Compound; Case; Functional; Remark; Result
amorphous In₂O₃; "O atom (bonded to 4 In; 2.50 Å from the defect) at interstitial H (charge -1; as a hydroxyl; nearest metals In at 2.5 Å, In at 2.6 Å, In at 2.6 Å, In at 2.7 Å and In at 3.0 Å)"; r²SCAN; "such values missed their lab check; a learned potential made the glass; it may ionize in a larger cell; metals trap two of the electrons, and in HSE06 such forms are almost never as stable as charge +1; includes a lasting rearrangement of the glass"; "NQCC C_Q for ¹⁷O -2.05 MHz; asymmetry parameter of the nuclear quadrupole interaction 0.62"
amorphous ternary oxide containing indium and gallium in a mole ratio of 2 to 1; O atom (bonded to 3 In and 1 Ga at 1.83 to 2.45 Å), defect-free, melt-quenched sample 7; LAK on r²SCAN geometries; "such values missed their lab check; a learned potential made the glass"; NQCC C_Q for ¹⁷O 2.59 MHz
amorphous Ga2O3; "O atom (neighbours Ga at 1.83 Å (which has 4 O), Ga at 1.94 Å (5 O), Ga at 2.09 Å (5 O); 1.63 Å from the defect) at an O vacancy (charge +2; the missing O was bonded to 3 Ga; nearest metals Ga at 1.9 Å, Ga at 1.9 Å, Ga at 2.0 Å, Ga at 3.1 Å and Ga at 3.2 Å)"; HSE06 on r²SCAN geometries; "such values missed their lab check; a learned potential made the glass"; "NQCC C_Q for ¹⁷O 4.97 MHz; asymmetry parameter of the nuclear quadrupole interaction 0.20"
amorphous ternary oxide containing indium and gallium in a mole ratio of 1 to 1; "O atom (bonded to 1 In and 2 Ga; 3.10 Å from the defect) at an O vacancy (charge +2; the missing O was bonded to 3 Ga; nearest metals Ga at 2.2 Å, Ga at 2.2 Å, Ga at 2.8 Å, Ga at 2.9 Å and Ga at 3.5 Å)"; LAK on r²SCAN geometries; "such values missed their lab check; a learned potential made the glass"; NQCC C_Q for ¹⁷O 5.51 MHz
amorphous ternary oxide containing gallium and zinc in a mole ratio of 5 to 1; "O atom (bonded to 3 Ga; 2.79 Å from the defect) (the higher in coupling of 2 such) at an O vacancy holding one H (charge +1; as H on metal; the missing O was bonded to 3 Ga; nearest metals Ga at 1.7 Å, Ga at 2.3 Å, Ga at 2.5 Å, Ga at 2.9 Å and Ga at 3.3 Å)"; LAK on r²SCAN geometries; "such values missed their lab check; a learned potential made the glass"; NQCC C_Q for ¹⁷O 5.80 MHz
amorphous indium gallium zinc oxide with an atomic ratio of In:Ga:Zn = 2:1:2; "O atom (bonded to 1 In and 2 Ga; 3.09 Å from the defect) at an O vacancy (charge +2; the missing O was bonded to 2 In, 1 Ga and 1 Zn; nearest metals Zn at 2.0 Å, Ga at 2.5 Å, In at 2.6 Å, In at 2.7 Å and Ga at 2.8 Å)"; r²SCAN; "such values missed their lab check; a learned potential made the glass"; "NQCC C_Q for ¹⁷O 6.21 MHz; asymmetry parameter of the nuclear quadrupole interaction 0.31"
amorphous ternary oxide containing gallium and zinc in a mole ratio of 2 to 1; O atom (bonded to 1 Ga and 2 Zn at 1.78 to 1.95 Å), defect-free, melt-quenched sample 7; LAK on r²SCAN geometries; "such values missed their lab check; a learned potential made the glass"; NQCC C_Q for ¹⁷O 3.48 MHz
amorphous In-Ga-Zn oxide (In:Ga:Zn = 4:1:1); "O atom (bonded to 2 In and 1 Zn; 2.66 Å from the defect) at an O vacancy holding one H (charge -1; as H on metal; the missing O was bonded to 3 In; nearest metals In at 2.0 Å, In at 2.1 Å, In at 2.3 Å, In at 3.1 Å and In at 3.3 Å)"; HSE06 on r²SCAN geometries; "such values missed their lab check; a learned potential made the glass; metals trap two of the electrons, and in HSE06 such forms are almost never as stable as charge +1; includes a lasting rearrangement of the glass"; NQCC C_Q for ¹⁷O 6.46 MHz
amorphous ternary oxide containing indium and zinc in a mole ratio of 1 to 1; "O atom (bonded to 3 In and 1 Zn; 2.99 Å from the defect) at an O vacancy holding two H (charge 0; as two H on metals; the missing O was bonded to 3 In and 1 Zn; nearest metals Zn at 1.9 Å, In at 2.1 Å, In at 2.2 Å, In at 2.8 Å and In at 3.0 Å)"; LAK on r²SCAN geometries; "such values missed their lab check; a learned potential made the glass"; NQCC C_Q for ¹⁷O -1.47 MHz
amorphous indium gallium zinc oxide with an atomic ratio of In:Ga:Zn = 3:1:1; "O atom (bonded to 3 In and 1 Ga; to 2 In and 1 Ga without the defect; 2.64 Å from the defect) at interstitial H (charge -1; as H on metal; nearest metals In at 1.9 Å, In at 2.0 Å, Zn at 2.7 Å, Ga at 2.9 Å and In at 3.4 Å)"; HSE06 on r²SCAN geometries; "such values missed their lab check; a learned potential made the glass; usually not the lowest form at this charge"; NQCC C_Q for ¹⁷O -3.40 MHz
amorphous ternary oxide containing indium and zinc in a mole ratio of 5 to 1; "O atom (bonded to 4 In; 3.87 Å from the defect) at interstitial H (charge +1; as a hydroxyl; nearest metals Zn at 2.4 Å, In at 2.6 Å, In at 2.7 Å, In at 3.0 Å and In at 3.1 Å)"; HSE06 on r²SCAN geometries; "such values missed their lab check; a learned potential made the glass"; NQCC C_Q for ¹⁷O 3.15 MHz
amorphous ternary oxide containing gallium and zinc in a mole ratio of 1 to 1; "O atom (bonded to 1 Ga and 2 Zn; 3.20 Å from the defect) at interstitial H (charge -1; as a hydroxyl; nearest metals Zn at 2.3 Å, Zn at 2.5 Å, Zn at 2.6 Å, Zn at 2.6 Å and Ga at 2.8 Å)"; LAK on r²SCAN geometries; "such values missed their lab check; a learned potential made the glass; metals trap two of the electrons"; NQCC C_Q for ¹⁷O 3.77 MHz
amorphous indium gallium zinc oxide with an atomic ratio of In:Ga:Zn = 1:2:1; "O atom (bonded to 2 Ga and 1 Zn; 2.91 Å from the defect) at interstitial H (charge -1; as H on metal; nearest metals Ga at 1.6 Å, Zn at 2.2 Å, Zn at 2.6 Å, Ga at 3.1 Å and Ga at 3.2 Å)"; LAK on r²SCAN geometries; "such values missed their lab check; a learned potential made the glass; usually not the lowest form at this charge; includes a lasting rearrangement of the glass"; NQCC C_Q for ¹⁷O 4.80 MHz
a-InGaZnO₄ obtained at a quenching rate of 3 K ps⁻¹; "O atom (bonded to 1 Ga and 3 Zn; 3.97 Å from the defect) at an O vacancy holding one H (charge +1; as H on metal; the missing O was bonded to 2 In and 2 Zn; nearest metals Zn at 1.9 Å, In at 2.0 Å, Zn at 2.3 Å, In at 2.4 Å and Ga at 3.4 Å)"; LAK on r²SCAN geometries; "such values missed their lab check; a learned potential made the glass; the sign means little, as η is near 1"; NQCC C_Q for ¹⁷O -2.78 MHz
amorphous indium gallium zinc oxide with an atomic ratio of In:Ga:Zn = 2:1:3; "O atom (bonded to 1 In and 3 Zn; 2.53 Å from the defect) at an O vacancy holding one H (charge -1; as H on metal; the missing O was bonded to 2 In and 2 Zn; nearest metals Zn at 1.5 Å, In at 1.7 Å, Zn at 2.1 Å, In at 2.5 Å and In at 3.5 Å)"; HSE06 on r²SCAN geometries; "such values missed their lab check; a learned potential made the glass; it may ionize in a larger cell; metals trap two of the electrons, and in HSE06 such forms are almost never as stable as charge +1"; NQCC C_Q for ¹⁷O -1.04 MHz
amorphous In-Ga oxide (In:Ga = 1:5); "O atom (bonded to 1 In and 2 Ga; 2.56 Å from the defect) at an O vacancy (charge +2; the missing O was bonded to 1 In and 2 Ga; nearest metals Ga at 2.1 Å, Ga at 2.4 Å, In at 2.5 Å, Ga at 3.6 Å and Ga at 3.6 Å)"; r²SCAN; "such values missed their lab check; a learned potential made the glass; includes a lasting rearrangement of the glass"; "NQCC C_Q for ¹⁷O 3.05 MHz; asymmetry parameter of the nuclear quadrupole interaction 0.37"
amorphous In-Ga-Zn oxide (In:Ga:Zn = 1:1:2); "O atom (bonded to 1 Ga and 3 Zn; 3.02 Å from the defect) at an O vacancy (charge 0; the missing O was bonded to 2 Ga and 1 Zn; nearest metals Zn at 1.5 Å, Ga at 1.8 Å, Ga at 2.1 Å, Zn at 3.1 Å and Zn at 3.3 Å)"; HSE06 on r²SCAN geometries; "such values missed their lab check; a learned potential made the glass; includes a lasting rearrangement of the glass"; NQCC C_Q for ¹⁷O 3.25 MHz
amorphous indium gallium zinc oxide with an atomic ratio of In:Ga:Zn = 1:4:1; "O atom (bonded to 3 Ga; 3.33 Å from the defect) at an O vacancy (charge +2; the missing O was bonded to 1 In and 2 Ga; nearest metals Ga at 2.6 Å, In at 2.6 Å, Ga at 2.8 Å, Ga at 3.0 Å and Ga at 3.2 Å)"; r²SCAN; "such values missed their lab check; a learned potential made the glass"; "NQCC C_Q for ¹⁷O 4.25 MHz; asymmetry parameter of the nuclear quadrupole interaction 0.74"
amorphous ternary oxide containing indium and gallium in a mole ratio of 1 to 2; O atom (bonded to 3 Ga at 1.88 to 1.93 Å), defect-free, melt-quenched sample 6; r²SCAN with semicore states; "such values missed their lab check; a learned potential made the glass"; NQCC C_Q for ¹⁷O 6.18 MHz
amorphous indium gallium zinc oxide with an atomic ratio of In:Ga:Zn = 5:1:6; "O atom (bonded to 2 In and 2 Zn; 1.91 Å from the defect) at interstitial H (charge -1; as a hydroxyl; nearest metals Zn at 2.4 Å, In at 2.4 Å, Zn at 2.4 Å, In at 2.5 Å and Zn at 2.9 Å)"; LAK on r²SCAN geometries; "such values missed their lab check; a learned potential made the glass; the structure isn't a minimum in HSE06; it may ionize in a larger cell; metals trap two of the electrons, and in HSE06 such forms are almost never as stable as charge +1"; NQCC C_Q for ¹⁷O 3.89 MHz
amorphous In-Ga-Zn oxide (In:Ga:Zn = 1:3:6); "O atom (bonded to 2 Ga and 1 Zn; 3.93 Å from the defect) at an O vacancy (charge +2; the missing O was bonded to 1 Ga and 2 Zn; nearest metals Zn at 2.3 Å, Zn at 2.4 Å, Ga at 2.5 Å, Zn at 2.9 Å and Ga at 3.0 Å)"; r²SCAN; "such values missed their lab check; a learned potential made the glass"; "NQCC C_Q for ¹⁷O 4.62 MHz; asymmetry parameter of the nuclear quadrupole interaction 0.74"
amorphous ternary oxide containing gallium and zinc in a mole ratio of 1 to 2; O atom (bonded to 4 Zn at 1.91 to 2.01 Å), defect-free, melt-quenched sample 4; LAK on r²SCAN geometries; "such values missed their lab check; a learned potential made the glass; the sign means little, as η is near 1"; NQCC C_Q for ¹⁷O 1.63 MHz
amorphous ternary oxide containing indium and zinc in a mole ratio of 1 to 5; "O atom (bonded to 1 In and 3 Zn; 3.70 Å from the defect) at interstitial H (charge -1; as a hydroxyl; nearest metals Zn at 2.0 Å, Zn at 2.3 Å, Zn at 2.5 Å, Zn at 2.5 Å and Zn at 2.8 Å)"; r²SCAN; "such values missed their lab check; a learned potential made the glass; it may ionize in a larger cell; metals trap two of the electrons, and in HSE06 such forms are almost never as stable as charge +1"; "NQCC C_Q for ¹⁷O 1.64 MHz; asymmetry parameter of the nuclear quadrupole interaction 0.64"
amorphous ternary oxide containing indium and zinc in a mole ratio of 2 to 1; "O atom (bonded to 2 In and 2 Zn; 3.45 Å from the defect) at an O vacancy (charge +2; the missing O was bonded to 1 In and 3 Zn; nearest metals Zn at 1.9 Å, Zn at 2.3 Å, Zn at 2.4 Å, In at 2.5 Å and In at 3.3 Å)"; r²SCAN; "such values missed their lab check; a learned potential made the glass"; "NQCC C_Q for ¹⁷O 2.12 MHz; asymmetry parameter of the nuclear quadrupole interaction 0.53"
amorphous In-Zn oxide (In:Zn = 1:3); "O atom (bonded to 1 In and 3 Zn; 3.12 Å from the defect) at interstitial H (charge +1; as a hydroxyl; nearest metals Zn at 2.2 Å, Zn at 2.5 Å, In at 2.7 Å, In at 2.8 Å and Zn at 2.8 Å)"; r²SCAN; "such values missed their lab check; a learned potential made the glass"; "NQCC C_Q for ¹⁷O 3.71 MHz; asymmetry parameter of the nuclear quadrupole interaction 0.67"
amorphous indium gallium zinc oxide with an atomic ratio of In:Ga:Zn = 2:3:1; "O atom (bonded to 1 In and 2 Ga; 3.85 Å from the defect) at an O vacancy (charge 0; the missing O was bonded to 2 In, 1 Ga and 1 Zn; nearest metals In at 1.9 Å, Ga at 2.2 Å, Zn at 2.4 Å, In at 2.8 Å and Ga at 3.5 Å)"; HSE06 on r²SCAN geometries; "such values missed their lab check; a learned potential made the glass"; NQCC C_Q for ¹⁷O 5.58 MHz
amorphous In-Zn oxide (In:Zn = 1:2); "O atom (of a hydroxyl; neighbours Zn at 1.99 Å (which has 3 O), In at 2.17 Å (6 O), In at 2.30 Å (6 O); H at 1.025 Å; 1.03 Å from the defect) at interstitial H (charge -1; as a hydroxyl; nearest metals Zn at 2.3 Å, Zn at 2.5 Å, In at 2.6 Å, In at 2.6 Å and In at 2.8 Å)"; r²SCAN; "such values missed their lab check; a learned potential made the glass; it may ionize in a larger cell; metals trap two of the electrons, and in HSE06 such forms are almost never as stable as charge +1; includes a lasting rearrangement of the glass"; "NQCC C_Q for ¹⁷O -2.88 MHz; asymmetry parameter of the nuclear quadrupole interaction 0.34"
amorphous In-Ga-Zn oxide (In:Ga:Zn = 1:3:2); "O atom (bonded to 1 In, 2 Ga and 1 Zn; 3.98 Å from the defect) at interstitial H (charge -1; as a hydroxyl; nearest metals Ga at 2.4 Å, Zn at 2.5 Å, In at 2.6 Å, Zn at 2.8 Å and Zn at 2.8 Å)"; HSE06 on r²SCAN geometries; "such values missed their lab check; a learned potential made the glass; metals trap two of the electrons, and in HSE06 such forms are almost never as stable as charge +1"; NQCC C_Q for ¹⁷O -1.21 MHz
amorphous ternary oxide containing gallium and zinc in a mole ratio of 1 to 5; O atom (bonded to 1 Ga and 2 Zn at 1.85 to 1.93 Å), defect-free, melt-quenched sample 6; LAK on r²SCAN geometries; "such values missed their lab check; a learned potential made the glass"; NQCC C_Q for ¹⁷O 3.13 MHz